First-principles data

compound, theory, calculated Eg (direct) [eV], experiment
rocksalt caesium iodide, HSE06, 4.99, CsI (Pm-3m): band gap 6.2 eV